First-principles data

- Sr2SnO4 (space group P42/ncm): DFT (r2SCAN) mean Bader basin volume (Sr) 17.1 Å³, mean Bader basin volume (Sn) 9.4 Å³, mean Bader basin volume (O) 15.1 Å³
- Tl3Ba2UTe6 (space group No. 12): r2SCAN+rVV10 energy above hull 28 meV/atom, cohesive energy 3.79 eV/atom, density 6.74 g/cm³, formation energy with spin-orbit coupling -1.053 eV/atom